Task: estimate the vdW-DF-C09 result for the (010) surface of SrCaHgP2 (space group Cmc21) (8.3 Å film).
Answer: ionization energy 2.49 eV

Q: What does r2SCAN give for a (11-20)-oriented surface of scandium sesquitelluride (Sc2Te3) (space group R-3) (film 7.0 angstroms in thickness)?
A: The ionization energy is 5.84 eV.